{"compound": "C4Se6", "space_group": "No. 14", "method": "rVV10", "ΔH_f [eV/atom]": 0.56}
{"compound": "ScIn2YN4", "space_group": "No. 25", "method": "optB88-vdW", "remark": "doubtful: it includes the strain energy of another functional's geometry", "ΔH_f [eV/atom]": -1.05}
{"compound": "Ga5NAs3Sb", "space_group": "R3m", "method": "PET-OMat-S (machine-learned potential)", "ΔH_f [eV/atom]": -0.10}
{"compound": "TaCoPtAl", "space_group": "No. 216", "method": "SCAN", "ΔH_f [eV/atom]": -0.73}
{"compound": "GaAlPSb", "space_group": "No. 156", "method": "DFT (PBEsol)", "ΔH_f [eV/atom]": -0.17}
{"compound": "Ce2GaAl4Si", "space_group": "No. 38", "method": "MS0", "ΔH_f [eV/atom]": -0.42}
{"compound": "Ru3GaC", "space_group": "No. 221", "method": "MACE-MPA-0 (machine-learned potential)", "ΔH_f [eV/atom]": 0.06}
{"compound": "Ti2VCr2N5", "space_group": "No. 160", "method": "MS1", "remark": "doubtful: it includes the strain energy of another functional's geometry", "ΔH_f [eV/atom]": -1.16}
{"compound": "Sc4Ag2InAl", "space_group": "No. 166", "method": "DFT (r2SCAN)", "ΔH_f [eV/atom]": -0.42}
{"compound": "MgSc3Se", "space_group": "Cmmm", "method": "BEEF-vdW", "ΔH_f [eV/atom]": -0.41}
{"compound": "CoCu6Al7", "space_group": "P2/m", "method": "r²SCAN+rVV10", "ΔH_f [eV/atom]": -0.25}
{"compound": "ScPtCu2", "space_group": "No. 123", "method": "DFT (PBEsol)", "ΔH_f [eV/atom]": -0.49}
{"compound": "Y4STe5", "space_group": "No. 12", "method": "r²SCAN-L", "remark": "doubtful: it includes the strain energy of another functional's geometry", "ΔH_f [eV/atom]": -1.61}
{"compound": "Ni5CoCu4Bi2", "space_group": "No. 8", "method": "MACE-MPA-0 (machine-learned potential)", "ΔH_f [eV/atom]": 0.15}
{"compound": "Co7Ni", "space_group": "No. 139", "method": "DFT (PBEsol)", "remark": "doubtful: it relaxed to a cell whose proportions differ from the given one's by over 8%", "ΔH_f [eV/atom]": 0.11}
{"compound": "Sn2Re2Se5Te3", "space_group": "P3m1", "method": "PET-OMat-S (machine-learned potential)", "remark": "doubtful: it includes the strain energy of another functional's geometry", "ΔH_f [eV/atom]": 0.03}
{"compound": "SrMgYTaO6", "space_group": "F-43m", "method": "DFT (r2SCAN)", "ΔH_f [eV/atom]": -3.26}
{"compound": "ZrAgGe2", "space_group": "No. 129", "method": "MS-B86bl", "remark": "doubtful: it includes the strain energy of another functional's geometry", "ΔH_f [eV/atom]": -0.46}
{"compound": "Nb2V2Pt", "space_group": "No. 6", "system": "Pm-ordered, unlike-pair fraction 52%", "method": "DFT (r2SCAN)", "ΔH_f [eV/atom]": -0.22}
{"compound": "C5H5N3O", "space_group": "No. 2", "method": "r²SCAN+rVV10", "ΔH_f [eV/atom]": -0.19}
{"compound": "La2ZnPtO6", "space_group": "R-3", "method": "MACE-MPA-0 (machine-learned potential)", "ΔH_f [eV/atom]": -2.34}
{"compound": "SnCdGe2As4", "space_group": "No. 1", "method": "DFT (r2SCAN)", "ΔH_f [eV/atom]": -0.01}
{"compound": "SrNiPdSi", "space_group": "R3m", "method": "DFT (PBEsol)", "ΔH_f [eV/atom]": -0.58}
{"compound": "Zr4SnSe10", "space_group": "No. 12", "method": "PET-OMat-S (machine-learned potential)", "remark": "doubtful: it includes the strain energy of another functional's geometry", "ΔH_f [eV/atom]": -1.12}